Calculated properties

| Crystal | Case | Theory | Remark | E_bind (defect–wall, positive when attractive) [eV] | Energy difference between the two domains (absolute value) [eV] |
|---|---|---|---|---|---|
| V_O at the 180° (010) domain wall in orthorhombic Pca2_1 HfO2 | with the tetragonal pattern kept and the polar layers in register, at -1% biaxial strain across the polar axis, charge 0, defect at (0.25, 0.75, 0.25) of the non-polar parent's cell, 3-fold O site, one defect per 53 Å² of wall | PBEsol on r²SCAN+rVV10 geometries | not checked against measurements | 0.064 | 0.000 |